Calculated properties

- L12 TiPd3 (Pm-3m): SOGGA DOS near EF (about ±0.4 eV) 0.898 states/eV per atom
- Sc4InSe6 (P21/m), Pb substituting for In, 1 in 4: BEEF-vdW DOS near EF (about ±0.4 eV) 0.357 states/eV per atom
- LaRh2Pt3 (Cmmm): DFT (PBEsol) DOS near EF (about ±0.4 eV) 0.786 states/eV per atom, GH 88.25 GPa, VRH-averaged elastic modulus E 231.0 GPa, Voigt-Reuss-Hill Poisson ratio ν_VRH 0.308, aggregate compressional wave velocity VP 4.684 km s⁻¹, isotropic aggregate VS 2.465 km s⁻¹
- Heusler GdAu2In: BEEF-vdW DOS near EF (about ±0.4 eV) 0.691 states/eV per atom, degree of spin polarisation around EF -46.57 %, maximum spin magnetic moment on a single atom 6.766 Bohr magnetons
- tetragonal YC2 (I4/mmm), Gd substituting for Y, 1 in 8: DFT (PBEsol) DOS near EF (about ±0.4 eV) 0.270 states/eV per atom, degree of spin polarisation around EF -5.63 %, total magnetic moment per cell 6.869 Bohr magnetons, maximum spin magnetic moment on a single atom 6.791 Bohr magnetons
- Cr (Pm-3n), substitutional Mg dopant (Mg_Cr) (12-fold site), 6.25% Mg: r²SCAN+rVV10 DOS near EF (about ±0.4 eV) 0.852 states/eV per atom
- In5 Rh1 (I4/mcm), Mg substitutional on In (Mg_In) (10-fold site), 1 in 20: r²SCAN+rVV10 DOS near EF (about ±0.4 eV) 0.412 states/eV per atom
- W2Rh3Co3 (P-6m2), neutral Co vacancy, 24-atom cell: DFT (PBEsol) DOS near EF (about ±0.4 eV) 0.786 states/eV per atom, degree of spin polarisation around EF -6.35 %, total magnetic moment per cell 3.345 Bohr magnetons, maximum spin magnetic moment on a single atom 0.536 Bohr magnetons
- Ge5 Si2 Sn5 (Pm), Al substitutional on Ge (Al_Ge) (next to 2 Ge and 2 Sn), 1 in 10: mBEEF DOS near EF (about ±0.4 eV) 0.163 states/eV per atom
- CaPd3V4O12 (Im-3), Ta substituting for V, 1 in 8: WC DOS near EF (about ±0.4 eV) 0.426 states/eV per atom, degree of spin polarisation around EF 57.98 %, total magnetic moment per cell 7.778 Bohr magnetons, maximum spin magnetic moment on a single atom 1.076 Bohr magnetons
- C2 Hf1 N3 Zr4 (I4mm): HISS DOS near EF (about ±0.4 eV) 0.202 states/eV per atom
- Hf1 Pd6 Sc1 (P63/mmc), neutral vacancy on the Hf sublattice (V_Hf), 32-atom cell: r²SCAN+SOC DOS near EF (about ±0.4 eV) 0.599 states/eV per atom
- N5 Nb4 (I4/m), In substitutional on Nb (In_Nb), 1 in 16: HSE12 DOS near EF (about ±0.4 eV) 0.106 states/eV per atom
- HfZrS3Te (P-3m1): r²SCAN+D3(BJ) DOS near EF (about ±0.4 eV) 0.253 states/eV per atom
- Au4 Cu1 Ga3 La2 (P-4m2), Pd substitutional on Au (Pd_Au) (site 3 of 3), 5% Pd: r2SCAN meta-GGA DOS near EF (about ±0.4 eV) 0.517 states/eV per atom
- Au1 Pd5 Sr8 (I-4), neutral Au-on-Pd antisite (Au_Pd) (site 2 of 2), 28-atom cell: rev-vdW-DF2 DOS near EF (about ±0.4 eV) 0.490 states/eV per atom
- Ca1 Fe2 Si2 (I4/mmm), neutral vacancy on the Fe sublattice (V_Fe), 25-atom cell: r²SCAN+rVV10 DOS near EF (about ±0.4 eV) 0.565 states/eV per atom, degree of spin polarisation around EF -5.71 %, total magnetic moment per cell 18.16 Bohr magnetons, maximum spin magnetic moment on a single atom 2.282 Bohr magnetons
- MgPd3Au3 (P63/m), Cd substituting for Pd, 1 in 12: HSE06 hybrid DFT DOS near EF (about ±0.4 eV) 0.260 states/eV per atom
- CrIr2 (P-62m), neutral Ir-on-Cr antisite (site 2 of 2), 27-atom cell: DFT (PBEsol) DOS near EF (about ±0.4 eV) 0.925 states/eV per atom
- As1 Cd1 Ge1 P1 Sn1 (P1): r2SCAN meta-GGA DOS near EF (about ±0.4 eV) 0.078 states/eV per atom
- Ir1 Sn1 (P-3m1), Ta substitutional on Sn (Ta_Sn), 1 in 18: MS-B86bl DOS near EF (about ±0.4 eV) 0.415 states/eV per atom
- phi-AgIn2, Ta substitutional on Ag (Ta_Ag), 1 in 8: HSE06 hybrid DFT DOS near EF (about ±0.4 eV) 0.409 states/eV per atom
- Mg5 Si3 (I4/mcm), Pb substitutional on Mg (Pb_Mg) (5-fold site), 1 in 40: HSE06 hybrid DFT DOS near EF (about ±0.4 eV) 0.237 states/eV per atom
- S1 Zr1 (P4/nmm), Mg substitutional on Zr (Mg_Zr), 1 in 16: r2SCAN meta-GGA DOS near EF (about ±0.4 eV) 0.515 states/eV per atom